Computed values

According to r²SCAN, vanadium diboride in R-3m, No. 166 (under uniaxial strain of +0.8% in the [0001] direction) has an avg. transverse strain ε_T of -0.139 %.

According to r²SCAN, MgZn3S2Se2 in R3m, No. 160 (under uniaxial strain of +1% in the [0001] direction) has an avg. transverse strain ε_T of -0.248 %.

According to HSE06, In2Al2P3As in P-4m2, No. 115 (under uniaxial strain of +1.5% in the [110] direction) has an avg. transverse strain ε_T of -0.501 %.

According to HSE06, MgZn4Se2Te3 in R3m (+2% uniaxial strain along [1-100]) has an avg. transverse strain ε_T of -0.547 %.

According to HSE06, K2AgIrCl6 in P-3m1, No. 164 (under uniaxial strain of -0.5% in the [1-100] direction) has an avg. transverse strain ε_T of 0.126 %.

According to r²SCAN, magnesium boronitride in P4/mmm, No. 123 (under uniaxial strain of -2.4% in the [110] direction) has an avg. transverse strain ε_T of 0.777 %.

According to r²SCAN, SnGe3 in P3m1, No. 156 (under uniaxial strain of -2% in the [11-20] direction) has an avg. transverse strain ε_T of 0.389 %.

At the r²SCAN+D3(BJ) level, Sb4Se4BrCl3 in P3m1, No. 156 (under uniaxial strain of -2.4% in the [1-100] direction) shows an avg. transverse strain ε_T of 0.944 %.

At the r²SCAN level, ScGaAl2N4 in P3m1, No. 156 (under uniaxial strain of +1% in the [0001] direction) shows an avg. transverse strain ε_T of -0.243 %.

At the r²SCAN level, In4Ga2As3Sb3 in P3m1, No. 156 (under uniaxial strain of +0.5% in the [1-100] direction) shows an avg. transverse strain ε_T of -0.125 %.

According to HSE06, chalcopyrite AgGaSe2 in I-42d (+0.8% uniaxial strain along [110]) has an avg. transverse strain ε_T of -0.277 %.

According to r²SCAN, wurtzite beryllium monoxide in P63mc, No. 186 (under uniaxial strain of +1.2% in the [1-100] direction) has an avg. transverse strain ε_T of -0.219 %.

At the r²SCAN level, LiNbO3-type zinc metagermanate (under uniaxial strain of -1% in the [11-20] direction) shows an avg. transverse strain ε_T of 0.306 %.

According to PBEsol, Ta2W2MoN5 in P3m1 (+0.8% uniaxial strain along [0001]) has an avg. transverse strain ε_T of -0.227 %.

According to r²SCAN, chalcopyrite AgAlSe2 in I-42d (-1% uniaxial strain along [001]) has an avg. transverse strain ε_T of 0.393 %.

According to r²SCAN, Ga2AlPSb2 in P3m1 (+1.5% uniaxial strain along [1-100]) has an avg. transverse strain ε_T of -0.337 %.